DFT results

Compound	Symmetry	System	Method	Computed band gap [eV]	experiment
hcp iridium	-	+2.4% (11-20) biaxial strain	r²SCAN	0.00	unstrained Ir (phase not stated): band gap = 0 eV (metallic, no gap)
Si2SnGe	Cc	under uniaxial strain of +2% in the [001] direction, other dimensions fixed	HSEsol	0.90	-
rock-salt vanadium carbide	Fm-3m	applied [110]–[001] shear of +2.25%	HSE	0.00	unstrained VC (NaCl type, Fm-3m): band gap = 0 eV (a metal, no gap)
Fr2GeCl4	I4/mmm	-	HSE	2.40	-
WPt2Cu	P4/mmm	-	HISS+SOC	0.00	-
K4IBrCl2F4	Amm2	-4.5% (001) biaxial strain, out-of-plane dimension fixed	ωB97X	8.12	-
Cd2Sn2S3Se	Cm	on the lattice of Pb2Sn2S3Se	HISS	1.60	-
Pd5Co	P-62m	+1.5% (10-10) biaxial strain	GGA-PBEsol	0.00	-